Simulation summary

* CoNi3Pt4 in I4/mmm, #139: GGA-PBEsol density of electronic states g(E) within roughly 0.4 eV on either side of the Fermi level 1.406 states/eV per atom, spin polarisation in the vicinity of the Fermi level -43.24 %, largest local magnetic moment (spin contribution) 1.904 μB, MAE per atom (> 0 for easy axis) 0.618 meV atom⁻¹, uniaxial magnetocrystalline anisotropy constant Ku (positive for easy axis) 7.688 MJ/m³, orbital contribution to the magnetic moment of the most magnetic element 0.105 μB
* CoAl11 in P-3m1, #164, neutral Va_Al defect (site 4 of 6), supercell size: 48 atoms: HSE density of electronic states g(E) within roughly 0.4 eV on either side of the Fermi level 0.347 states/eV per atom, spin polarisation in the vicinity of the Fermi level -4.94 %, largest local magnetic moment (spin contribution) 1.438 μB
* TaNb2W5 in I4/mmm, #139: GGA-PBEsol density of electronic states g(E) within roughly 0.4 eV on either side of the Fermi level 0.508 states/eV per atom
* YIrSi in Pnma, neutral Si vacancy, 24-atom cell: v2-sregTM density of electronic states g(E) within roughly 0.4 eV on either side of the Fermi level 0.496 states/eV per atom
* TaRuPd2 in P4/mmm, #123, Fe_Ru defect, substitution level 1/8: optPBE-vdW density of electronic states g(E) within roughly 0.4 eV on either side of the Fermi level 0.636 states/eV per atom, spin polarisation in the vicinity of the Fermi level -14.56 %, cell spin magnetic moment 2.735 μB, largest local magnetic moment (spin contribution) 2.253 μB
* TiMo3Te8 in Cm, #8, neutral Mo_Te defect (site 1 of 4), supercell size: 24 atoms: rVV10 density of electronic states g(E) within roughly 0.4 eV on either side of the Fermi level 0.391 states/eV per atom
* Mg2Ti3In in Amm2: r²SCAN density of electronic states g(E) within roughly 0.4 eV on either side of the Fermi level 0.957 states/eV per atom, E_mix (ref. Ti5In and Mg5In, both Amm2) 136.7 meV atom⁻¹
* Mo2ZnO4 in P-1, neutral Zn vacancy, 42-atom cell: GGA-PBEsol (remark: doubtful: this method may have relaxed the cell to another structure than the given one) density of electronic states g(E) within roughly 0.4 eV on either side of the Fermi level 0.373 states/eV per atom